Compound	Symmetry	Case	Functional	Remark	Result	experiment
rhombohedral Zn3Sn2SSe4	R3m, #160	-	DFT-PBEsol	-	calculated density 6.247 g/cc; nearest-neighbor distance averaged over all atoms 2.681 Å; lattice constant a 3.877 Å; lattice constant c 47.88 Å; average distance from the Zn site to its 6 nearest neighbors 2.654 Å	-
tetragonal CaHN	I4mm, #107	-	DFT-r2SCAN	-	calculated density 2.607 g/cc; nearest-neighbor distance averaged over all atoms 1.451 Å; lattice constant a 3.522 Å; lattice constant c 5.658 Å; average distance from the Ca site to its 10 nearest neighbors 2.498 Å	-
cubic K	Im-3m, #229	under biaxial strain of -1% in the (001) plane	DFT-r2SCAN	-	calculated density 0.855 g/cc; nearest-neighbor distance averaged over all atoms 4.622 Å; shortest bond length from K to its first coordination sphere 4.622 Å; maximum distance from K to its first-shell neighbors 4.622 Å; strain along the (001) plane normal 1.441 %	unstrained K (bcc, Im-3m): density = 0.86 g/cm³
LaYH4	P4/nmm	2 + 2 superlattice	DFT-r2SCAN	-	calculated density 4.803 g/cc; nearest-neighbor distance averaged over all atoms 2.324 Å; lattice constant a 3.807 Å; lattice constant c 11.06 Å; mean separation ⟨d⟩ between lanthanum and its 8 closest neighbors 2.425 Å; mean separation ⟨d⟩ between yttrium and its 8 closest neighbors 2.284 Å	-
tetragonal NiMoTi2	P4/mmm, #123	-	DFT-r2SCAN	-	calculated density 7.130 g/cc; nearest-neighbor distance averaged over all atoms 2.663 Å; lattice constant a 3.111 Å; lattice constant c 6.026 Å; average distance from the Ni site to its 14 nearest neighbors 2.839 Å	-
Na3RbAg2Bi2	Pm	-	DFT-r2SCAN	-	calculated density 5.307 g/cc; nearest-neighbor distance averaged over all atoms 3.081 Å; lattice constant a 6.053 Å; lattice constant b 5.885 Å; lattice constant c 7.060 Å; conventional-cell β 101.3 deg	-
orthorhombic Al2RuZr	Cmcm, #63	-	DFT-r2SCAN	-	calculated density 6.027 g/cc; nearest-neighbor distance averaged over all atoms 2.559 Å; lattice constant a 4.207 Å; lattice constant b 9.596 Å; lattice constant c 6.722 Å; average distance from the Ru site to its 9 nearest neighbors 2.661 Å	-
triclinic La3KCs2Te5Se	P1, #1	-	DFT-r2SCAN	-	calculated density 4.797 g/cc; nearest-neighbor distance averaged over all atoms 3.286 Å; lattice constant a 8.159 Å; lattice constant b 8.159 Å; lattice constant c 9.036 Å; mean separation ⟨d⟩ between tellurium and its 3 closest neighbors 3.264 Å	-
tetragonal TaSbO5	P4/n, #85	-	DFT-r2SCAN	-	calculated density 6.785 g/cc; nearest-neighbor distance averaged over all atoms 1.861 Å; lattice constant a 6.900 Å; lattice constant c 3.934 Å; mean separation ⟨d⟩ between antimony and its 4 closest neighbors 1.867 Å	-
YFeB2O6	R-3	-	DFT-HSE06	not the ground state	calculated density 4.211 g/cc; nearest-neighbor distance averaged over all atoms 1.531 Å; lattice constant a 4.788 Å; lattice constant c 15.63 Å; average distance from the Y site to its 6 nearest neighbors 2.292 Å	-
rhombohedral In3BiTe6	R3m, #160	-	r²SCAN+rVV10	-	calculated density 6.837 g/cc; nearest-neighbor distance averaged over all atoms 2.965 Å; lattice constant a 4.286 Å; lattice constant c 60.40 Å; average distance from the In site to its 6 nearest neighbors 3.015 Å	-
monoclinic Bi3AlGa3As	Pm, #6	-	DFT-r2SCAN	-	calculated density 6.569 g/cc; nearest-neighbor distance averaged over all atoms 2.611 Å; lattice constant a 7.579 Å; lattice constant b 4.374 Å; lattice constant c 7.588 Å; conventional-cell β 109.5 deg	-